Compound & Space group & System & Functional & Remark & Result & experimental value \\
\hline
Pb$_{2}$ZrHfO$_{6}$ & R3m & - & SevenNet-l3i5 (machine-learned potential) & - & cell volume per atom 15.0 Å3/atom & - \\
Hf$_{2}$SeTe$_{3}$ & Pm & - & PBEsol & - & enthalpy of formation -0.94 eV/atom & - \\
ScNi$_{5}$ & P6/mmm & -2.4% uniaxial strain along [0001], other dimensions held & PET-OMat-S (machine-learned potential) & - & E$_{strain}$ 7.771 meV atom⁻¹; uniaxial stress σ (positive in tension) -8.291 GPa & - \\
TaCrN$_{2}$ & P4/mmm & +4.5% biaxial strain in the (001) plane, other dimensions held & LDA & - & DOS within ~0.2 eV of E$_{F}$ 0.492 states/eV per atom; mean Fermi velocity ⟨v$_{F}$⟩ 5.719 10⁵ m/s; spin polarization ratio near the Fermi energy 9.77 %; maximum local spin moment 2.416 μ_B & - \\
CaCdZnS$_{3}$ & P3m1 & - & PBE & - & lowest zone-center optical phonon frequency (negative if imaginary) 31.46 1/cm; average ε$_{∞}$ 5.241; orientationally averaged refractive index in the long-wavelength limit 2.289 & - \\
HfVS$_{4}$ & Pc & - & PBEsol & - & enthalpy of formation -1.10 eV/atom & - \\
Ba$_{2}$SnTiO$_{6}$ & P4/mmm & -1% biaxial strain in the (001) plane & PBE & - & out-of-plane strain ε$_{⊥}$ for the (001) orientation 0.703 % & - \\
1T-hafnium diselenide & P$\bar{3}$m1 & +3% biaxial strain in the (0001) plane & CHGNet 0.3.0+D3(BJ) (machine-learned potential) & - & cell volume per atom 24.8 Å3/atom & - \\
yttrium tantalate (YTaO$_{4}$) & P$\bar{4}$m2 & - & r2SCAN & doubtful & electron effective mass 0.74 m_0 & - \\
Co$_{2}$Ag & I4/mcm & - & PET-OMat-S (machine-learned potential) & - & cell volume per atom 14.6 Å3/atom & - \\
IrNi2Si6 & P-3m1 & - & SevenNet-0 (machine-learned potential) & - & C44 10.17 GPa; ν (Hill average) 0.474; longitudinal wave speed c$_{L}$ in a polycrystal 5.263 km/s; transverse wave speed c$_{T}$ in a polycrystalline solid 1.179 km/s; elastic Debye temperature θ$_{D}$ 166.1 K & - \\
cobalt(II) telluride (CoTe) & P6$_{3}$/mmc & - & PBEsol & - & DOS within ~0.2 eV of E$_{F}$ 0.795 states/eV per atom & - \\
ZrTiIr4 & F-43m & - & r2SCAN & doubtful: it includes the strain energy of another functional's geometry & enthalpy of formation -0.60 eV/atom & - \\
CsCl-type cobalt monosilicide & - & - & r2SCAN & - & DOS within ~0.2 eV of E$_{F}$ 0.318 states/eV per atom; mean Fermi velocity ⟨v$_{F}$⟩ 3.672 10⁵ m/s; spin polarization ratio near the Fermi energy -41.43 %; maximum local spin moment 0.944 μ_B; energy per atom referenced to the P213 structure 152.8 meV atom⁻¹ & - \\
scheelite-type HfSiO4 & I41/a & - & PBE & - & computed energy gap 4.96 eV & HfSiO4 (amorphous): band gap = 6.0 eV \\
Hg$_{8}$SSe$_{4}$Te$_{3}$ & P3m1 & - & PET-OMat-S (machine-learned potential) & without LO-TO splitting & top zone-centre optical mode 230 1/cm & - \\
Lu4ScGaAl2O12 & R3 & -1.2% uniaxial strain along [1-100] & PBEsol & - & strain averaged over the two transverse directions 0.420 % & - \\
HfNb$_{2}$N$_{3}$ & P$\bar{3}$m1 & on the lattice of TiNb2N3 & PBE & - & average nearest-neighbor distance ⟨d$_{NN}$⟩ 2.177 Å; average distance from the Hf site to its 6 nearest neighbors 2.190 Å & - \\
bismuth selenide (Bi$_{2}$Se$_{3}$) & - & two-dimensional (2D) nanosheet & PBEsol & - & VBM depth below vacuum 5.62 eV & - \\
Ni$_{3}$Cu$_{3}$Sn$_{2}$ & R3m & at 4.5 GPa & WC & - & cell volume per atom 13.0 Å3/atom & - \\
Pb$_{4}$SnSe$_{5}$ & I4/mmm & - & HSE03 & doubtful: the gap is so narrow that the bands may be crossed or inverted & computed energy gap 0.12 eV & - \\
CaCr$_{4}$S$_{8}$ & R$\bar{3}$m & spins alternating (10-10) planes & r2SCAN & - & computed energy gap 0.00 eV & - \\
HfZrCrN$_{3}$ & P3m1 & - & r2SCAN & - & DOS within ~0.4 eV of E$_{F}$ 0.263 states/eV per atom; maximum local spin moment 2.243 μ_B & - \\
CsSrVO4 & P212121 & - & PBE+U & - & maximum local spin moment 0.000 μ_B & - \\